Computed values

Compound, Case, Method, Remark, Result
F/NiAl(110) with 8.7 F atoms nm⁻² adsorbed on the originally clean surface, 0.92 nm² supercell, r²SCAN+rVV10, "a rebuilt layer, which a real surface needn't reach; from a provisional projection", "baseline mean ICOHP per surviving Al–Ni back bond, prior to modification, surface Al that goes on to bond 1 added F -1.32 eV; mean ICOHP per intact Al–Ni back bond in the modified surface, surface Al carrying 1 added F -1.80 eV"
initially unpassivated nickel (100) surface with sulfur adsorbed to an areal density of 12.5 atoms/nm², 0.96 nm² supercell, r²SCAN+rVV10, "a rebuilt layer, which a real surface needn't reach; from a provisional projection; this coverage is unstable against its neighbours, or a lower structure was missed", "average ICOHP per intact Ni–Ni back bond before the surface is modified, for a lifted surface Ni that goes on to bind 4 added S -1.32 eV; post-modification mean ICOHP of intact back-bonds to Ni, for lifted surface Ni bonded to 4 added S -0.41 eV"